Calculated properties

When rhombohedral O6Sc3V (R-3) is calculated with r²SCAN+U (remark: the magnetic order is undecided), the net magnetic moment μ is 0.2 Bohr magnetons per atom.

When rhombohedral Mg4Pd3 (R-3) is calculated with r²SCAN, the net magnetic moment μ is 0.0 Bohr magnetons per atom.

We ran r²SCAN on hexagonal Ir3Li (P6_3/mmc) (remark: the magnetic order is undecided) and found that its net magnetic moment μ is 0.3 Bohr magnetons per atom.

When hexagonal CSc2Sn (P6_3/mmc) is calculated with r²SCAN+rVV10, the net magnetic moment μ is 0.0 Bohr magnetons per atom.

When orthorhombic ErMnSi (Pnma) is calculated with r²SCAN (remark: 4f moments left out), the net magnetic moment μ is 0.0 Bohr magnetons per atom.

When Ag2PbP2O7 (P-1) is calculated with r²SCAN, the net magnetic moment μ is 0.0 Bohr magnetons per atom.

When cubic AlCo2Sc (Fm-3m) is calculated with r²SCAN (remark: the magnetic order is undecided), the net magnetic moment μ is 0.0 Bohr magnetons per atom.

We ran r²SCAN on cubic Cd2Zn (Fm-3m) and found that its net magnetic moment μ is 0.0 Bohr magnetons per atom.

We ran r²SCAN on CdZnTe2 (I-42d) and found that its net magnetic moment μ is 0.0 Bohr magnetons per atom.

We ran r²SCAN on tetragonal In7Sc (P4/mmm) and found that its net magnetic moment μ is 0.0 Bohr magnetons per atom.

When tetragonal thallium gallium diselenide (TlGaSe2) (I4/mcm) is calculated with r²SCAN, the net magnetic moment μ is 0.0 Bohr magnetons per atom.

When orthorhombic AlHf2Si2 (Immm) is calculated with r²SCAN, the net magnetic moment μ is 0.0 Bohr magnetons per atom.